Computed values

Within r2SCAN+rVV10//rev-vdW-DF2, cyclo[CH(SiI3)CHCHCHCH]* ⟶ (Cp)* + SiI3* on TaSi2(10-12) with Si termination (remark: not checked against measurements) is found to have a reaction energy (each species adsorbed separately) of -0.56 eV.
An O atom (neighbours Ga at 1.87 Å (which has 4 O), Ga at 1.88 Å (3 O), In at 2.24 Å (5 O); 3.18 Å from the defect) at an O vacancy (charge +1; the missing O was bonded to 2 In and 1 Ga; nearest metals Ga at 1.9 Å, In at 2.1 Å, In at 2.4 Å, Ga at 3.0 Å and Ga at 3.4 Å) in amorphous In-Ga mixed oxide with a molar In-to-Ga ratio of 1:2 was studied in r²SCAN (remark: a learned potential made the glass; this form is never the stable one in HSE06), where its net s spin on the atom (in its PAW sphere) equals 0.004 electrons and its net p spin on the atom (in its PAW sphere) equals 0.058 electrons.
Within r²SCAN, an O atom (bonded to 1 In, 1 Ga and 1 Zn; 3.34 Å from the defect) (the lower in coupling of 2 such) at an O vacancy holding one H (charge -1; as H on metal; the missing O was bonded to 2 In and 2 Zn; nearest metals In at 2.1 Å, Zn at 2.2 Å, Zn at 2.3 Å, In at 2.4 Å and In at 2.8 Å) in amorphous indium gallium zinc oxide with an atomic ratio of In:Ga:Zn = 4:2:3 (remark: such values missed their lab check; a learned potential made the glass; it may ionize in a larger cell; metals trap two of the electrons, and in HSE06 such forms are almost never as stable as charge +1) is found to have a quadrupole coupling C_Q of ¹⁷O of 4.15 MHz and a field-gradient asymmetry η of 0.30.
Within r2SCAN on r2SCAN+rVV10 geometries, a surface Mg atom (bonded to 5 O, and to F of the adsorbate; 0.2 Å above the adsorbate-free surface's top heavy atom) beside reacted HF (split into F (on Mg) and H (on O)) on clean MgO(100) (coverage 0.71 per nm²) (remark: other products may be lower) is found to have a Bader charge of Mg (ground state) of 1.68 e and a Bader charge of Mg (with the core hole, counting its charge) of 2.29 e.
A Zr atom (in C7H13N2Zr; bonded to 2 N and 5 C, and to O of the surface) of the adsorbed product of the step O-Zr(C5H5)(NMe2)2* + NH3 → O-Zr(C5H5)(NH2)(NMe2)* + HNMe2 (earlier: ZrCp(NMe2)3 binds at O-H and loses NMe2 as HNMe2) on (101) surface of α-cristobalite SiO2 with a single-silanol density of 4.9 nm⁻² (coverage 0.61 per nm²) was studied in HSE06 ΔSCF on r2SCAN+rVV10 geometries (remark: not checked against measurements; the product may have lower forms; less sure for a transition metal in a compound), where its core-level Zr 3d5/2 binding-energy shift (relative to Zr bonded to 3 N and 5 C in gaseous ZrCp(NMe2)3) equals 1.04 eV.
Brittle cleavage along a (0001) sheet of P solutes occupying Co lattice sites in Co in P63/mmc (4.78 P per nm² or 1 per 4 primitive cells of the plane, neutral cell, cut between atomic planes 1.98 Å apart) was studied in PBEsol, where its traction (at a rigid opening of 0.25 Å) equals 26.8 GPa, its traction (at a rigid opening of 0.45 Å) equals 32.0 GPa, its traction (at a rigid opening of 0.5 Å) equals 32.2 GPa, its traction (at a rigid opening of 0.65 Å) equals 31.1 GPa, its traction (at a rigid opening of 0.9 Å) equals 25.9 GPa and its traction (at a rigid opening of 1.4 Å) equals 15.0 GPa.
Within RPA@PBEsol//r2SCAN+rVV10, adsorbed TiCl4 on bare Ru(0001) (coverage 0.99 per nm², intact) (remark: not checked against measurements) is found to have an adsorption energy (negative if bound) of -3.14 eV.
An O atom (bonded to 1 In and 3 Zn; 4.00 Å from the defect) at interstitial H (charge -1; as H on metal; nearest metals Zn at 1.8 Å, In at 1.9 Å, Zn at 2.4 Å, In at 3.3 Å and Zn at 3.4 Å) in amorphous indium gallium zinc oxide with an atomic ratio of In:Ga:Zn = 2:1:2 was studied in LAK on r2SCAN geometries (remark: such values missed their lab check; a learned potential made the glass; usually not the lowest form at this charge), where its quadrupole coupling C_Q of ¹⁷O equals 1.89 MHz.
Within HSE06 + Boltzmann transport with a constant mean free path, Hf4CuP in P4/mcc (r2SCAN structure) (remark: not checked against measurements) is found to have a transverse orbital magnetoresistance Δρ/ρ (averaged over three axes, with field times mean free path at 100 T nm) of 5.5 %, a transverse orbital magnetoresistance Δρ/ρ (averaged over three axes, with field times mean free path at 1000 T nm) of 110 %, a longitudinal orbital magnetoresistance Δρ/ρ (averaged over three axes, with field times mean free path at 100 T nm) of 2.6 % and a longitudinal orbital magnetoresistance Δρ/ρ (averaged over three axes, with field times mean free path at 1000 T nm) of 30 %.
A Ga atom (bonded to 5 O; 2.70 Å from the defect) at interstitial H (charge -1; as a hydroxyl; nearest metals Ga at 2.4 Å, In at 2.4 Å, Ga at 2.4 Å, In at 2.7 Å and Ga at 2.7 Å) in amorphous In-Ga oxide (In:Ga = 2:1) was studied in LAK on r2SCAN geometries (remark: such values missed their lab check; a learned potential made the glass; the structure isn't a minimum in HSE06; metals trap two of the electrons, and in HSE06 such forms are almost never as stable as charge +1), where its quadrupole coupling C_Q of ⁷¹Ga equals -24.7 MHz.
One impact of a neutral 25 eV F atom on adsorbate-free W(110) (incident along the normal, on a line that passes 0.87 Å from W at the top and 0.84 Å from W 2.1 Å below the top, slab at 0 K, at the moment of the greatest force on the projectile) was studied in r2SCAN molecular dynamics (remark: one trajectory, not a mean), where its force on the projectile equals 83.6 eV/Å, its distance from the projectile to the nearest W atom equals 1.30 Å, its depth of the projectile (below the host's highest atom, negative above it) equals -0.88 Å and its kinetic energy of the projectile equals 11.58 eV.
Within LAK on r2SCAN geometries, a Zn atom (bonded to 5 O; 3.07 Å from the defect) at an O vacancy holding one H (charge -1; as H on metal; the missing O was bonded to 2 In, 1 Ga and 1 Zn; nearest metals Zn at 1.8 Å, In at 1.8 Å, Ga at 1.9 Å, In at 2.7 Å and Ga at 3.3 Å) in a-InGaZnO4 model prepared by cooling at 270 K/ps (remark: such values missed their lab check; a learned potential made the glass; it may ionize in a larger cell; metals trap two of the electrons, and in HSE06 such forms are almost never as stable as charge +1; includes a lasting rearrangement of the glass) is found to have a quadrupole coupling C_Q of ⁶⁷Zn of 11.2 MHz.
heavily fluorine-doped In2O3 (Ia-3) with 4.17% oxygen-site substitution (1.9×10²¹ cm⁻³) (periodic array of neutral dopants, at the undoped r2SCAN lattice, no spin-orbit coupling) was studied in r²SCAN (remark: the same calculation in HSE06 missed its lab check), where its rise of the absorption edge (undoped host with as many electrons in rigid bands) equals 1.716 eV, its optical effective mass (undoped host with as many electrons in rigid bands) equals 0.463 m_e and its unscreened plasma energy (undoped host with as many electrons in rigid bands) equals 2.38 eV.
the gas-phase reaction ZrCl3(NHtBu) → ZrCl3(NH2) + Me2C=CH2 was studied in r2SCAN-D4//PBE0-D3(BJ) (remark: not checked against measurements), where its reaction enthalpy at 298 K equals 77.0 kJ/mol.
Within r²SCAN, a vacant O site with hydrogen introduced, located close to where amorphous Al2O3 meets the (001) face of bixbyite In2O3 (0.0 Å into the bixbyite In2O3 from interface 1) (remark: one site in one model; not checked against measurements) is found to have a binding energy (positive if bound) relative to interstitial H 7.3 Å into the bixbyite In2O3 (Fermi level at the CBM of bixbyite In2O3) of 0.46 eV.
Within ωB97M-V//ωB97X-D3(BJ), the process C6F6(g) + e⁻ → C6F5(g) + F⁺(g) + 2e⁻ (parent molecule: hexafluorobenzene) is found to have a thermochemical threshold energy at 0 K of 22.73 eV.
An O atom (bonded to 2 In and 1 Ga; 2.90 Å from the defect) at an O vacancy (charge +2; the missing O was bonded to 3 In and 1 Ga; nearest metals In at 2.2 Å, In at 2.4 Å, Ga at 2.6 Å, In at 2.8 Å and In at 3.8 Å) in amorphous indium gallium zinc oxide with an atomic ratio of In:Ga:Zn = 4:1:1 was studied in LAK on r2SCAN geometries (remark: such values missed their lab check; a learned potential made the glass), where its quadrupole coupling C_Q of ¹⁷O equals 3.86 MHz.
gaseous WPhCl5 was studied in PBE0-D3(BJ), where its dipole moment equals 3.22 D, its HOMO energy equals -7.64 eV, its calculated HOMO-LUMO gap equals 2.94 eV, its zero-point energy equals 254.7 kJ/mol, its standard entropy at 298 K equals 515 J/(mol K) and its harmonic wavenumber of the strongest infrared band equals 372 cm-1.
the reaction MoH2Cp2(g) + 4 SiH3Cl(g) → MoSi2(s) + CpH(g) + 2 SiCl2(g) + 5/2 C2H2(g) + 13/2 H2(g) was studied in rev-vdW-DF2 (remark: this method missed its lab check, putting depositions too far uphill), where its electronic reaction energy equals 6.28 eV, its reaction free energy with each gas at 1 bar (200 °C) equals 1.27 eV, its reaction free energy with each gas at 1 bar (300 °C) equals 0.33 eV and its reaction free energy with each gas at 1 bar (400 °C) equals -0.62 eV.
Cu on W's site in amorphous W2C (mean over sites) was studied in PBEsol on r2SCAN geometries (remark: not checked against measurements; a learned potential made the glass), where its substitution energy (against bulk Cu and bulk W) equals 0.77 eV.
A complex of a nitrogen atom occupying an oxygen lattice site and interstitial hydrogen in tetragonal GeO2 (in its lowest form at each charge) was studied in DD-r2SCAN (remark: the supercell may bias an open shell's anisotropy; not checked against measurements), where its slope of the formation energy with tensile biaxial strain in the (001) plane (charge +1, Fermi level at the valence band top) equals -107 meV/%, its slope of the formation energy with tensile strain under uniaxial stress along [100] (charge +1, Fermi level at the valence band top, minimum over orientations) equals -70 meV/% and its slope of the formation energy with tensile strain under uniaxial stress along [100] (charge +1, Fermi level at the valence band top, maximum over orientations) equals 13 meV/%.
Within r2SCAN+rVV10//rev-vdW-DF2, the reaction Al(CH3)3Cl* → Al(CH3)2Cl* + CH3* on Al/Co-terminated CoAl(110) (remark: this method puts whole depositions too far uphill; the slab's lower magnetic state isn't used) is found to have a reaction energy (each species adsorbed separately) of -1.18 eV.
gaseous ReI3⁺ (cation of: rhenium triiodide) was studied in ωB97M-V//ωB97X-D3(BJ), where its ground-state spin multiplicity equals 4.
Within rev-vdW-DF2, the reaction SiCl* + H* → HCl* + Si* on Si-terminated MnP-type RhSi(011) (axes b < a < c) (remark: not checked against measurements) is found to have a reaction energy (each species adsorbed separately) of 0.97 eV.